Computed values

According to LAK with a full core hole on r2SCAN geometries, an O atom (neighbours In at 2.13 Å (which has 5 O), In at 2.21 Å (5 O), In at 2.22 Å (6 O), In at 2.23 Å (6 O)) in amorphous indium-zinc oxide (5:1 In:Zn) (pristine structure from quench run 7, 1 eV line broadening, absolute energy scale set by the measured peak of ZnO) (remark: not checked against measurements; a learned potential made the glass) has a maximum cross-section σ_max of the 1st of 3 O K-edge absorption peaks of 1.20 Mb, an O K-edge XAS peak cross-section (peak 2 of 3) of 0.76 Mb and an O K-edge XANES peak cross-section (peak 3 of 3) of 0.41 Mb. According to LAK with a full core hole on r2SCAN geometries, an O atom (neighbours Ga at 1.85 Å (which has 4 O), Ga at 1.90 Å (4 O), Zn at 1.94 Å (4 O); 2.88 Å from the defect) at an O vacancy (charge +2; the missing O was bonded to 1 Ga and 3 Zn; nearest metals Zn at 2.1 Å, Ga at 2.3 Å, Zn at 2.5 Å, Zn at 2.7 Å and Zn at 2.9 Å) in amorphous Ga-Zn oxide (Ga:Zn = 1:2) (1 eV broadening, energy scale calibrated to ZnO's measured peak) (remark: not checked against measurements; a learned potential made the glass; includes a lasting rearrangement of the glass) has a maximum cross-section σ_max of the 1st of 2 O K-edge absorption peaks of 1.52 Mb and an O K-edge XAS peak cross-section (peak 2 of 2) of 0.69 Mb. According to LAK with a full core hole on r2SCAN geometries, an O atom (neighbours Ga at 1.78 Å (which has 4 O), Zn at 1.89 Å (4 O), Zn at 1.96 Å (6 O); 3.32 Å from the defect) at an O vacancy (charge +2; the missing O was bonded to 1 Ga and 2 Zn; nearest metals Ga at 2.0 Å, Ga at 3.0 Å, Zn at 3.0 Å, Zn at 3.0 Å and Ga at 3.1 Å) in melt-quenched amorphous InGaZnO4 (quench rate 270 K/ps) (broadening = 1 eV, energy calibrated to expt. ZnO peak) (remark: not checked against measurements; a learned potential made the glass; includes a lasting rearrangement of the glass) has a maximum cross-section σ_max of the 1st of 3 O K-edge absorption peaks of 0.75 Mb, an O K-edge XAS peak cross-section (peak 2 of 3) of 1.07 Mb and an O K-edge XANES peak cross-section (peak 3 of 3) of 0.36 Mb. According to LAK with a full core hole on r2SCAN geometries, an O atom (neighbours Zn at 2.04 Å (which has 5 O), In at 2.11 Å (6 O), In at 2.18 Å (3 O), In at 2.23 Å (6 O); 3.4 Å from the defect) at an O vacancy (charge 0; the missing O was bonded to 2 In and 2 Zn; nearest metals In at 1.4 Å, Zn at 1.7 Å, In at 2.6 Å, Zn at 2.7 Å and Zn at 3.0 Å) in amorphous indium-zinc oxide (1:1 In:Zn) (broadening = 1 eV, energy calibrated to expt. ZnO peak) (remark: not checked against measurements; a learned potential made the glass; it may ionize in a larger cell) has a maximum cross-section σ_max of the 1st of 2 O K-edge absorption peaks of 1.09 Mb and an O K-edge XAS peak cross-section (peak 2 of 2) of 0.68 Mb. According to r2SCAN with half a core hole, an O atom (neighbours Ga at 1.85 Å (which has 4 O), Zn at 1.91 Å (4 O), Zn at 1.93 Å (4 O)) in amorphous Ga-Zn oxide (Ga:Zn = 1:5) (defect-free, quenched sample 2, 1 eV broadening, energy scale calibrated to ZnO's measured peak) (remark: not checked against measurements; a learned potential made the glass) has a maximum cross-section σ_max of the 1st of 3 O K-edge absorption peaks of 0.89 Mb, an O K-edge XAS peak cross-section (peak 2 of 3) of 1.32 Mb and an O K-edge XANES peak cross-section (peak 3 of 3) of 0.60 Mb. According to r2SCAN with half a core hole, an O atom (neighbours Ga at 1.83 Å (which has 4 O), Ga at 1.92 Å (5 O), Ga at 1.98 Å (5 O)) in amorphous InGaZnO_x (In/Ga/Zn molar ratio 1/4/1) (pristine structure from quench run 1, 1 eV line broadening, absolute energy scale set by the measured peak of ZnO) (remark: not checked against measurements; a learned potential made the glass) has a maximum cross-section σ_max of the 1st of 4 O K-edge absorption peaks of 1.00 Mb, an O K-edge XAS peak cross-section (peak 2 of 4) of 1.07 Mb, an O K-edge XANES peak cross-section (peak 3 of 4) of 0.77 Mb and an O K-edge absorption cross section at the 4th of 4 peaks of 0.57 Mb. According to r2SCAN with a full core hole, an O atom (of a hydroxyl; neighbours Ga at 1.87 Å (which has 4 O), Ga at 1.98 Å (5 O); H at 0.983 Å; 0.98 Å from the defect) at interstitial H (charge +1; as a hydroxyl; nearest metals Ga at 2.4 Å, Ga at 2.5 Å, Ga at 2.8 Å, Ga at 3.0 Å and Ga at 3.1 Å) in amorphous Ga2O3 (1 eV broadening, energy scale calibrated to ZnO's measured peak) (remark: not checked against measurements; a learned potential made the glass; includes a lasting rearrangement of the glass) has a maximum cross-section σ_max of the 1st of 3 O K-edge absorption peaks of 1.32 Mb, an O K-edge XAS peak cross-section (peak 2 of 3) of 1.30 Mb and an O K-edge XANES peak cross-section (peak 3 of 3) of 0.49 Mb. According to r2SCAN with half a core hole, an O atom (neighbours Ga at 1.87 Å (which has 5 O), Zn at 1.93 Å (5 O), In at 2.09 Å (5 O)) in amorphous In-Ga-Zn oxide (In:Ga:Zn = 3:2:1) (defect-free, quenched sample 6, 1 eV broadening, energy scale calibrated to ZnO's measured peak) (remark: not checked against measurements; a learned potential made the glass) has a maximum cross-section σ_max of the 1st of 3 O K-edge absorption peaks of 0.94 Mb, an O K-edge XAS peak cross-section (peak 2 of 3) of 1.05 Mb and an O K-edge XANES peak cross-section (peak 3 of 3) of 0.53 Mb.